Simulation summary

formula, symmetry, method, result
BaAuPuTe3, Cmcm, r2SCAN+rVV10, E above hull 0.0 meV per atom; cohesive energy of the solid 4.22 eV atom⁻¹; crystal density 8.23 g/cc; ΔEf with SOC -1.322 eV atom⁻¹
LaY2AlN, P4/mmm, DFT-r2SCAN, n(Al 3p) per atom summed over filled states 2.4; occupied Al 3p band centre relative to EF -1.49 eV; n(N 2p) per atom summed over filled states 4.0; occupied N 2p band centre relative to EF -3.62 eV
Hf2VRh, P4/mmm, DFT-r2SCAN, Hf–Rh nearest-neighbor distance 2.83 Å; Hf–V nearest-neighbor distance 2.87 Å
ScCm2NbO7, Imma, DFT-r2SCAN, abs(ms) on Cm (SOC) 6.15 μB